Simulation summary

| Compound | Space group | Theory | Formation energy per atom [eV/atom] |
|---|---|---|---|
| HfTaMo | I4mm | r2SCAN | -0.05 |